- the reaction Ru(C6H6)(chd)* → Ru(cyclo[CCHCHCHCHCH])(chd)* + H* on Ru(10-11), chd: 1,3-cyclohexadiene: rev-vdW-DF2 (remark: this method puts whole depositions too far uphill) reaction energy (each species adsorbed separately) -3.16 eV